{"formula": "Na2Li2MoO4", "sg": "P-1, #2", "xc": "r2SCAN+U shifted to the HSE06 gap", "refractive index for 589 nm light polarised at an angle of 47° to the b-axis": 1.84, "principal refractive index at 589 nm (26° from a)": 1.97, "refractive index (589 nm, 27° from c)": 2.09}